First-principles data

LAK on r²SCAN geometries predicts that a Ga atom (bonded to 5 O at 1.88 to 2.07 Å) in amorphous 4:1:1 indium-gallium-zinc oxide (no defects, quench #1) (remark: such values missed their lab check; a learned potential made the glass; the sign means little, as η is near 1) has a quadrupole coupling C_Q of ⁷¹Ga of 8.6 MHz. HSE06 on r²SCAN geometries predicts that a Ga atom (bonded to 4 O; 3.36 Å from the defect) at an O vacancy (charge +2; the missing O was bonded to 1 In and 3 Zn; nearest metals Zn at 2.1 Å, In at 2.2 Å, Zn at 2.7 Å, Zn at 2.8 Å and Ga at 3.3 Å) in low-density a-InGaZnO4 (ρ = 5.53 g/cm³) (remark: such values missed their lab check; a learned potential made the glass; the sign means little, as η is near 1) has a quadrupole coupling C_Q of ⁷¹Ga of -19.9 MHz.